Calculated properties

compound & symmetry & theory & result \\
\hline
Ba$_{2}$PdBi$_{2}$ & #12 & hybrid DFT (HSE06) & calculated band gap with SOC 0.00 eV \\
BaCrIO$_{6}$ & #149 & DFT (r2SCAN) & number of 5p electrons per barium atom in filled states 5.9; VBM-referenced center of mass of the occupied Ba 5p partial DOS -11.28 eV; number of 3d electrons per chromium atom in filled states 4.1; VBM-referenced center of mass of the occupied Cr 3d partial DOS -1.92 eV; number of 5p electrons per iodine atom in filled states 1.4; VBM-referenced center of mass of the occupied I 5p partial DOS -7.21 eV \\
Na5WO4N & Cmc21 & DFT (r2SCAN) & E(VB) − E(VB−1) 0.00 eV \\
magnetoplumbite-type PbGa$_{12}$O$_{19}$ & - & r2SCAN + spin-orbit coupling & spin splitting ΔE$_{VB}$ 0.00 meV; valence-band spin-splitting constant 0.00 eV Å; spin splitting of the conduction band 0.00 meV; SOC-induced spin-splitting parameter α (conduction band) 0.00 eV Å \\